Calculated properties

1. trigonal Br₆LiNpRb in P-31c: r²SCAN+rVV10 sizes of spin moments (with spin-orbit coupling, Np) 2.82 μB
2. monoclinic Br₃IOs in Cc: r²SCAN+rVV10 sizes of spin moments (with spin-orbit coupling, Os) 0.86 μB, sizes of spin moments (with spin-orbit coupling, I) 0.11 μB
3. trigonal Ba₃CrNp₂O₉ in P-3m1: r2SCAN meta-GGA sizes of spin moments (with spin-orbit coupling, Cr) 2.40 μB, net spin moment (with spin-orbit coupling) 1.72 μB per formula unit
4. monoclinic Mn₂ScSe₆Tl₃ in C2/m: r2SCAN meta-GGA sizes of spin moments (with spin-orbit coupling, Mn) 4.07 μB, net spin moment (with spin-orbit coupling) 8.25 μB per formula unit
5. monoclinic PuSe₄Tl₂U in P2/m: r²SCAN+rVV10 sizes of spin moments (with spin-orbit coupling, U) 2.41 μB, sizes of spin moments (with spin-orbit coupling, Pu) 4.72 μB
6. monoclinic Cl₅Cs₂FU in Cm: r²SCAN+U sizes of spin moments (with spin-orbit coupling, U) 1.49 μB, net spin moment (with spin-orbit coupling) 1.88 μB per formula unit
7. Hg2TiV2S6 in C2/m: r²SCAN+rVV10 sizes of spin moments (with spin-orbit coupling, Ti) 0.17 μB, sizes of spin moments (with spin-orbit coupling, V) 1.21 μB, net spin moment (with spin-orbit coupling) 2.58 μB per formula unit
8. triclinic Fe₂Mn₃O₂₄P₆Sb in P1: r²SCAN+U sizes of spin moments (with spin-orbit coupling, Mn) 3.31 μB, sizes of spin moments (with spin-orbit coupling, Fe) 3.45 μB
9. monoclinic MnSb₂Se₆Tl₃ in C2/m: r²SCAN+rVV10 sizes of spin moments (with spin-orbit coupling, Mn) 4.23 μB, net spin moment (with spin-orbit coupling) 4.10 μB per formula unit
10. rhombohedral Cs₆NpO₆ in R-3: r²SCAN+U sizes of spin moments (with spin-orbit coupling, Np) 1.01 μB, net spin moment (with spin-orbit coupling) 0.95 μB per formula unit
11. Cs4AcU3Se8 in R-3m: r²SCAN+rVV10 sizes of spin moments (with spin-orbit coupling, U) 2.56 μB, net spin moment (with spin-orbit coupling) 8.67 μB per formula unit
12. tetragonal MnPt₅ in P4/mmm: r2SCAN meta-GGA sizes of spin moments (with spin-orbit coupling, Mn) 3.90 μB
13. monoclinic MnPb₄S₁₄Sb₆ in P2₁/c: r2SCAN meta-GGA sizes of spin moments (with spin-orbit coupling, Mn) 4.25 μB
14. tetragonal Al₂Co₂HfIr₂Ti in P-4m2: r2SCAN meta-GGA sizes of spin moments (with spin-orbit coupling, Co) 1.43 μB
15. rhombohedral Li₇S₆U in R3: r2SCAN meta-GGA sizes of spin moments (with spin-orbit coupling, U) 1.08 μB
16. monoclinic Ca₂K₃Se₆U in C2/m: r²SCAN+rVV10 sizes of spin moments (with spin-orbit coupling, U) 1.22 μB
17. monoclinic ClIY in C2/m: r²SCAN+rVV10 sizes of spin moments (with spin-orbit coupling, Y) 0.35 μB
18. monoclinic CeCs₂Se₄Tl in P2/m: r²SCAN+rVV10 sizes of spin moments (with spin-orbit coupling, Ce) 0.73 μB
19. trigonal IrMnO₆Pd in P-31c: r²SCAN+U sizes of spin moments (with spin-orbit coupling, Mn) 3.84 μB, sizes of spin moments (with spin-orbit coupling, Ir) 0.80 μB, sizes of spin moments (with spin-orbit coupling, O) 0.16 μB, net spin moment (with spin-orbit coupling) 2.18 μB per formula unit
20. orthorhombic RaS₃V in Cmc2₁: r2SCAN meta-GGA sizes of spin moments (with spin-orbit coupling, V) 0.91 μB, net spin moment (with spin-orbit coupling) 1.00 μB per formula unit
21. monoclinic Cl₆HgInV in C2: r²SCAN+U+rVV10 sizes of spin moments (with spin-orbit coupling, V) 1.76 μB
22. monoclinic Cl₆HIr in C2/m: r²SCAN+rVV10 sizes of spin moments (with spin-orbit coupling, Ir) 0.61 μB
23. monoclinic Cl₆K₂NpTl in P2₁/c: r²SCAN+U sizes of spin moments (with spin-orbit coupling, Np) 3.57 μB, net spin moment (with spin-orbit coupling) 3.88 μB per formula unit
24. rhombohedral Cr₃Na₃Se₈Ta in R-3m: r2SCAN meta-GGA sizes of spin moments (with spin-orbit coupling, Cr) 3.06 μB, sizes of spin moments (with spin-orbit coupling, Ta) 0.46 μB, net spin moment (with spin-orbit coupling) 9.97 μB per formula unit
25. rhombohedral Fe₃Ni₂O₂₄P₆Sn in R3: r²SCAN+U sizes of spin moments (with spin-orbit coupling, Ni) 1.75 μB, sizes of spin moments (with spin-orbit coupling, Fe) 3.97 μB, net spin moment (with spin-orbit coupling) 18.56 μB per formula unit
26. orthorhombic AmBa₂Cu₂O₇Tl in Pmm2: r²SCAN+U sizes of spin moments (with spin-orbit coupling, Cu) 0.50 μB, sizes of spin moments (with spin-orbit coupling, Am) 5.17 μB
27. orthorhombic IrNi₆V in Amm2: r2SCAN meta-GGA sizes of spin moments (with spin-orbit coupling, V) 0.44 μB, sizes of spin moments (with spin-orbit coupling, Ir) 0.30 μB, net spin moment (with spin-orbit coupling) 3.00 μB per formula unit
28. monoclinic Ba₄NaO₁₂Pu₃ in C2/m: r2SCAN meta-GGA sizes of spin moments (with spin-orbit coupling, Pu) 2.49 μB
29. monoclinic S₆Sr₂TiU in C2/m: r2SCAN meta-GGA sizes of spin moments (with spin-orbit coupling, U) 1.34 μB, sizes of spin moments (with spin-orbit coupling, Ti) 0.51 μB, net spin moment (with spin-orbit coupling) 1.91 μB per formula unit
30. orthorhombic Nb₃Ta₄Ti in Pmmm: r2SCAN meta-GGA sizes of spin moments (with spin-orbit coupling, Ti) 0.49 μB
31. Cs2Ac2US6 in C2/m: r²SCAN+rVV10 sizes of spin moments (with spin-orbit coupling, U) 1.78 μB, net spin moment (with spin-orbit coupling) 1.89 μB per formula unit
32. Pu2Br4Cl in R-3m: r²SCAN+rVV10 sizes of spin moments (with spin-orbit coupling, Pu) 4.94 μB, net spin moment (with spin-orbit coupling) 10.73 μB per formula unit